Within HSE06, oxygen interstitial (O_i) in a-In-Ga-Zn-O with In:Ga:Zn = 2:1:3 (at a site where it rests at charge 0 as a peroxide ion, with O bonded to In at 2.09 Å, In at 2.19 Å, and O bonded to In at 2.20 Å, Zn at 2.24 Å) (remark: a learned potential made the glass; not checked against measurements, and a related check on crystals missed; a single hole may be bound too weakly; one site in one model) is found to have a (-/0) acceptor level below the conduction band of 0.76 eV, a (2-/-) double acceptor level below the conduction band of 1.08 eV, a (-/0) acceptor level above the valence band of 1.50 eV and a (2-/-) double acceptor level above the valence band of 1.18 eV.
hydrogen interstitial (H_i) in a-In-Ga-Zn-O with In:Ga:Zn = 10:1:1 (mean over samples) was studied in r2SCAN (remark: a learned potential made the glass; not checked against measurements; the RPA puts such levels lower in energy), where its (+1/-1) CTL below the CBM (minimum-energy site for each charge, hydridic H only at -1) equals -1.36 eV.
Within DD-PBE0, nitrogen substituting for oxygen in amorphous indium gallium zinc oxide (In:Ga:Zn = 2:1:1) (at an O site originally bonded to Ga at 1.83 Å, Ga at 1.88 Å, In at 2.12 Å) (remark: a learned potential made the glass; not checked against measurements, and a related check on crystals missed; one site in one model) is found to have a (-/+) transition level below the conduction band of 1.03 eV and a (-/+) transition level above the valence band of 2.13 eV.
the self-trapped-hole peroxide state (q = +2) in a-In-Ga-Zn-O with In:Ga:Zn = 1:3:6 (mean over sites at the top of the valence band) was studied in DD-PBE0 (remark: a learned potential made the glass; not checked against measurements, and a related check on crystals missed), where its (0/2+) transition level below the conduction band equals 2.45 eV and its (0/2+) transition level above the valence band equals 1.24 eV.
one F atom replacing one O atom in amorphous In-Zn oxide (In:Zn atomic ratio 1:2) (at an O site originally bonded to Zn at 1.92 Å, Zn at 1.99 Å, Zn at 2.08 Å, In at 2.10 Å) was studied in HSE06 (remark: a learned potential made the glass; not checked against measurements; one site in one model; a lower form of another sort isn't counted), where its (-/+) transition level below the conduction band equals -0.94 eV.
one N atom replacing one O atom in amorphous In-Zn oxide (In:Zn atomic ratio 1:3) (at an O site originally bonded to Zn at 1.98 Å, Zn at 2.03 Å, Zn at 2.04 Å, In at 2.06 Å) was studied in DD-PBE0 (remark: a learned potential made the glass; not checked against measurements, and a related check on crystals missed; one site in one model), where its (-/+) transition level below the conduction band equals 0.84 eV and its (-/+) transition level above the valence band equals 1.80 eV.
hydrogen-occupied oxygen vacancy (one H) in a-In-Ga-Zn-O, metal atomic ratio In:Ga:Zn = 2:1:2 (mean over sites) was studied in HSE06 (remark: a learned potential made the glass; not checked against measurements; the RPA puts such levels lower in energy; leaves out sites that trap nothing, so probably too deep for the whole film; some of its traps are shallow in r2SCAN, and may ionise in a larger cell), where its (-/+) transition level below the conduction band equals -0.81 eV and its position of the +1/-1 charge-state transition below the conduction band bottom, once each charge state has taken any downhill hop equals -0.96 eV.
H_i in amorphous InGaZnO4 with a low mass density of 4.75 g/cm³ (mean over samples) was studied in HISS (remark: a learned potential made the glass; not checked against measurements), where its (+1/-1) CTL below the CBM (minimum-energy site for each charge, hydridic H only at -1) equals -0.28 eV and its trap depth below EC of the (+1/-1) level, with the energetically preferred site taken for each charge equals -0.03 eV.
nitrogen substituting for oxygen in amorphous indium gallium zinc oxide (In:Ga:Zn = 1:1:4) (at an O site originally bonded to Zn at 1.97 Å, Zn at 1.97 Å, In at 2.08 Å, In at 2.48 Å) was studied in DD-PBE0 (remark: a learned potential made the glass; not checked against measurements, and a related check on crystals missed; one site in one model), where its (-/+) transition level below the conduction band equals 1.07 eV and its (-/+) transition level above the valence band equals 2.19 eV.
Within DD-PBE0, one N atom replacing one O atom in amorphous In-Ga oxide (In:Ga atomic ratio 1:5) (at an O site originally bonded to Ga at 1.83 Å, Ga at 1.95 Å, Ga at 1.95 Å) (remark: a learned potential made the glass; not checked against measurements, and a related check on crystals missed; one site in one model) is found to have a (-/+) transition level below the conduction band of 1.29 eV and a (-/+) transition level above the valence band of 3.03 eV.
Within HSE06, interstitial O in amorphous In-Ga-Zn oxide (In:Ga:Zn = 1:1:2) (at a site where it rests at charge 0 as a peroxide ion, with O bonded to In at 2.17 Å, Zn at 2.25 Å, In at 2.31 Å, and O bonded to Zn at 1.95 Å, In at 2.12 Å) (remark: a learned potential made the glass; not checked against measurements, and a related check on crystals missed; the RPA puts such levels lower in energy; one site in one model) is found to have a (2-/0) transition level below the conduction band of 1.20 eV.
one F atom replacing one O atom in amorphous In-Zn oxide (In:Zn atomic ratio 5:1) (at an O site originally bonded to In at 2.06 Å, In at 2.13 Å, In at 2.24 Å) was studied in DD-PBE0 (remark: a learned potential made the glass; not checked against measurements; one site in one model), where its (-/+) transition level below the conduction band equals -1.35 eV.
Within HSE06, nitrogen substituting for oxygen in amorphous indium gallium zinc oxide (In:Ga:Zn = 1:3:2) (at an O site originally bonded to Ga at 1.82 Å, Ga at 1.83 Å, Zn at 1.99 Å) (remark: a learned potential made the glass; not checked against measurements, and a related check on crystals missed; the RPA puts such levels lower in energy; one site in one model) is found to have a (-/+) transition level below the conduction band of 1.23 eV.
Within DD-PBE0, the Cl_O defect in amorphous Ga2O3 (at an O site originally bonded to Ga at 1.86 Å, Ga at 1.86 Å, Ga at 1.89 Å) (remark: a learned potential made the glass; not checked against measurements; one site in one model; may include the glass's own relaxation; includes a lasting rearrangement of the glass) is found to have a (-/+) transition level below the conduction band of 0.50 eV.
N on O's site in amorphous In-Zn oxide (In:Zn = 1:5) (mean over sites) was studied in HISS (remark: a learned potential made the glass; not checked against measurements, and a related check on crystals missed; a single hole may be bound too weakly), where its (0/+) donor level below the conduction band equals 0.84 eV, its (-/0) acceptor level below the conduction band equals 1.04 eV, its (0/+) donor level above the valence band equals 2.10 eV and its (-/0) acceptor level above the valence band equals 1.90 eV.
Within HISS, hydrogen interstitial (H_i) in a-In-Ga-Zn-O with In:Ga:Zn = 3:1:2 (168-atom sample no. 2) (remark: a learned potential made the glass; not checked against measurements) is found to have a (+1/-1) CTL below the CBM (minimum-energy site for each charge, hydridic H only at -1) of -0.55 eV and a trap depth below EC of the (+1/-1) level, with the energetically preferred site taken for each charge of -0.53 eV.
Cl_N in free-standing monolayer h-BN was studied in dielectric-dependent range-separated hybrid r2SCAN (remark: the conduction band edge is a weakly bound state; such values missed their lab check), where its (+/2+) double donor level below the conduction band equals 6.78 eV, its (0/+) donor level below the conduction band equals 6.29 eV and its (-/0) acceptor level below the conduction band equals 1.03 eV.
Cl on O's site in amorphous In-Ga oxide (In:Ga = 1:1) (at an O site originally bonded to Ga at 1.98 Å, Ga at 2.04 Å, In at 2.16 Å, In at 2.54 Å) was studied in r2SCAN (remark: a learned potential made the glass; not checked against measurements; one site in one model; in a larger cell the conduction band may take its electrons), where its (-/+) transition level below the conduction band equals -1.29 eV.
nitrogen substituting for oxygen in amorphous indium gallium zinc oxide (In:Ga:Zn = 5:1:6) (at an O site originally bonded to In at 2.03 Å, Zn at 2.05 Å, In at 2.09 Å, Zn at 2.44 Å) was studied in HSE06 (remark: a learned potential made the glass; not checked against measurements, and a related check on crystals missed; a single hole may be bound too weakly; one site in one model), where its (0/+) donor level below the conduction band equals 0.11 eV, its (-/0) acceptor level below the conduction band equals 0.50 eV, its (0/+) donor level above the valence band equals 2.09 eV and its (-/0) acceptor level above the valence band equals 1.71 eV.
nitrogen substituting for oxygen in amorphous indium gallium zinc oxide (In:Ga:Zn = 1:4:1) (at an O site originally bonded to Ga at 1.81 Å, Ga at 1.93 Å, Ga at 1.94 Å) was studied in r2SCAN (remark: a learned potential made the glass; not checked against measurements, and a related check on crystals missed; the RPA puts such levels lower in energy; one site in one model; includes a lasting rearrangement of the glass), where its (-/+) transition level below the conduction band equals 1.16 eV.
N on O's site in amorphous In-Ga-Zn oxide (In:Ga:Zn = 4:1:1) (at an O site originally bonded to Ga at 1.98 Å, In at 2.11 Å, In at 2.23 Å, In at 2.43 Å) was studied in DD-PBE0 (remark: a learned potential made the glass; not checked against measurements, and a related check on crystals missed; one site in one model), where its (-/+) transition level below the conduction band equals 0.95 eV and its (-/+) transition level above the valence band equals 2.17 eV.
N on O's site in amorphous In-Ga oxide (In:Ga = 3:1) (at an O site originally bonded to In at 2.13 Å, In at 2.21 Å, In at 2.31 Å, In at 2.64 Å) was studied in r2SCAN (remark: a learned potential made the glass; not checked against measurements, and a related check on crystals missed; the RPA puts such levels lower in energy; one site in one model), where its (-/+) transition level below the conduction band equals 0.30 eV.
chlorine substituting for oxygen in amorphous indium gallium zinc oxide (In:Ga:Zn = 2:2:1) (at an O site originally bonded to Ga at 1.82 Å, Ga at 1.86 Å, Zn at 1.95 Å) was studied in r2SCAN (remark: a learned potential made the glass; not checked against measurements; one site in one model; includes a lasting rearrangement of the glass), where its (-/+) transition level below the conduction band equals -0.71 eV.
Within HSE06, F on O's site in amorphous In-Ga-Zn oxide (In:Ga:Zn = 1:2:1) (at an O site originally bonded to Ga at 1.88 Å, Ga at 1.93 Å, Ga at 1.98 Å) (remark: a learned potential made the glass; not checked against measurements; one site in one model; includes a lasting rearrangement of the glass) is found to have a (-/+) transition level below the conduction band of -1.02 eV.